1. BiSnSbTe4 (No. 160), freestanding sheet, 1 layer thick: rev-vdW-DF2 conduction band minimum below the vacuum level 4.51 eV
2. Ti2LiO4 (No. 44), (010) facet, t_film = 6.0 Å: r2SCAN+D3(BJ) work function Φ 2.49 eV
3. CuPt-ordered GaInSb2 (No. 160): GGA-PBE (remark: doubtful: it includes the strain energy of another functional's geometry) E_f -0.12 eV/atom
4. antimony tritelluride (Sb2Te3), freestanding sheet: WC conduction band minimum below the vacuum level 4.43 eV
5. Pd4Pt2GeSi2 (No. 38): SevenNet-l3i5 (machine-learned potential) E_f -0.62 eV/atom
6. ZnCd5SSe5 (No. 156), V_Cd⁰ defect (site 3 of 5), 36 atoms per supercell: LDA max. atomic spin moment ms 0.000 Bohr magnetons
7. GaInSc2O6 (No. 146): MACE-MPA-0 (machine-learned potential) S-wave velocity of the polycrystalline material 3.684 km/s, Debye temperature derived from elastic moduli 539.1 K
8. CrTiBr3Cl3, freestanding sheet: GGA-PBE magnetic moment per atom 0.50 μB/atom
9. ZnMgO2 (No. 123), (110) facet, t_film = 6.3 Å: GGA-PBEsol calculated band gap 1.42 eV; vs observed: Mg0.5Zn0.5O (alloy): band gap 4.5 eV (film, metastable solid solution)
10. GaInPSb (No. 160), In_i⁰ defect, 28-atom host supercell, chemical potentials taken from the elemental phases: LDA (remark: doubtful: it includes the strain energy of another functional's geometry) E_f 0.89 eV
11. Sr5CdO6 (Pmmm), neutral Sr vacancy (site 3 of 3), 24-atom cell, from the pure elements: PET-OMat-S (machine-learned potential) E_f 7.36 eV
12. CdHgMgZnSe4 (Aem2): PET-MAD-S 1.6 (machine-learned potential) bulk elastic modulus 50 GPa
13. chalcopyrite ZnSnP2 (I-42d), (110) surface, 7.9 Å film: MS2 conduction band minimum below the vacuum level 4.51 eV; vs observed: ZnSnP2 (chalcopyrite, I-42d): electron affinity 4.25 eV
14. CoRh (No. 166): GGA-PBEsol D(E) averaged from about 0.2 eV below to about 0.2 eV above EF 1.274 states/eV per atom, average vF 3.471 10⁵ m/s, spin polarisation in the vicinity of the Fermi level -12.93 %, max. atomic spin moment ms 1.724 Bohr magnetons
15. Zn2MgSeTe2 (No. 44), (100) facet, t_film = 4.3 Å: PBE0@PBE calculated band gap 4.02 eV
16. AgPdMg2 (No. 65), Cd_Ag defect, doped at 1 in 8, biaxially strained by +1.2% in the (110) plane: PW91 D(E) averaged from about 0.4 eV below to about 0.4 eV above EF 0.342 states/eV per atom